Calculated properties

W(110) (clean surface), reaction MoCl5 → MoCl4* + Cl* at a full inhibitor layer of benzotriazole (bound by benzotriazole → C6H5N3*; 2.0 per nm²), less one molecule per cell,, 1.48 nm² of surface per supercell by r²SCAN+rVV10 => interatomic distance between the reacting molybdenum and chlorine atoms at the transition state 3.07 Å, interatomic distance between the reacting molybdenum and tungsten atoms at the transition state 3.00 Å, interatomic distance between the reacting chlorine and tungsten atoms at the transition state 2.72 Å
Mo(110) (clean surface), reaction MoCl5 → MoCl4* + Cl* at a full inhibitor layer of diethyl disulfide (bound by Et2S2 → 2 C2H5S*; 2.6 per nm²), less one molecule per cell,, 1.54 nm² of surface per supercell by r²SCAN+rVV10 (remark: an unconfirmed saddle; the inhibitors move aside, over an unknown barrier) => smaller reactive Mo-Cl separation at the transition state 3.19 Å, longer reacting Mo-Cl distance at the transition state 3.39 Å, reacting Mo–Mo distance in the transition state 3.09 Å
bare C54 TiSi₂(001) surface, reaction MoO2Cl2 → MoO2Cl* + Cl* at a full inhibitor layer of 3-hexyne (bound by hexyne → C6H9* + H*; 2.6 per nm²), less one molecule per cell,, 1.57 nm² of surface per supercell by r²SCAN+rVV10 (remark: the slab has a lower form) => interatomic distance between the reacting molybdenum and chlorine atoms at the transition state 4.01 Å, interatomic distance between the reacting molybdenum and silicon atoms at the transition state 3.42 Å, interatomic distance between the reacting chlorine and titanium atoms at the transition state 2.29 Å
bare (100) face of TiN, reaction MoO2Cl2 → MoO2Cl* + Cl* at a full inhibitor layer of 1,2,4-triazole (bound by triazole → C2H2N3* + ½ H2; 5.6 per nm²), 1.78 nm² of surface per supercell by r²SCAN+rVV10 => interatomic distance between the reacting molybdenum and chlorine atoms at the transition state 3.43 Å, interatomic distance between the reacting chlorine and titanium atoms at the transition state 3.81 Å
bare Ru(0001), reaction MoCl5 → MoCl4* + Cl* at a full inhibitor layer of trimethoxy(propyl)silane (bound by Si(nPr)(OMe)3 → SiC6H15O3* + ½ H2; 1.9 per nm²), 1.57 nm² cell by r²SCAN+rVV10 (remark: an unconfirmed saddle; the inhibitors move aside, over an unknown barrier) => interatomic distance between the reacting molybdenum and chlorine atoms at the transition state 2.88 Å, interatomic distance between the reacting chlorine and ruthenium atoms at the transition state 2.45 Å
bare Cu(111), reaction MoCl5 → MoCl4* + Cl* at a full inhibitor layer of ethanol (bound by EtOH → C2H5O* + ½ H2; 4.7 per nm²), 1.48 nm² cell by r²SCAN+rVV10 (remark: an unconfirmed saddle; the inhibitors move aside, over an unknown barrier) => interatomic distance between the reacting molybdenum and chlorine atoms at the transition state 3.40 Å, interatomic distance between the reacting chlorine and copper atoms at the transition state 2.40 Å